Simulation summary

r²SCAN gives NaSmSiO4 (Pnma, orthorhombic) a m*h,b of 1.5 m_e and a hole eff. mass (c direction) of 3.7 m_e.

r2SCAN+rVV10 gives C4H9N9O5 (P-1) a mh* (2° from a) of 9.1 m_e.

r²SCAN predicts that Rb2Si2O5 (C2/c, monoclinic) has a hole effective mass along a direction 9° from [101] of 3.5 m_e and a hole effective mass along a direction 12° from [10−1] of 19 m_e.

r2SCAN+rVV10 predicts that Cs2MnTiTe4 (Fddd) has an effective hole mass parallel to a of 0.63 m_e, a hole eff. mass (c direction) of 0.70 m_e and a m*h,b of 2.9 m_e.

r²SCAN gives Li2MgCdCl6 (R3) a mh (∥ ab) of 3.9 m_e and a hole eff. mass (c direction) of 3.1 m_e.

r2SCAN+rVV10 gives Sr2ZnAsP (Cmc21, orthorhombic) an effective hole mass parallel to a of 0.20 m_e, a m*h,b of 1.1 m_e and a hole eff. mass (c direction) of 1.3 m_e.

r2SCAN+rVV10 predicts that (S8)3(AsI3) (R3m, rhombohedral) has a hole eff. mass (c direction) of 1.0 m_e.

r2SCAN+rVV10 predicts that C10H16Cl2N4O3 (P-1, triclinic) has a hole effective mass along a direction 2° from [011] of 3.5 m_e.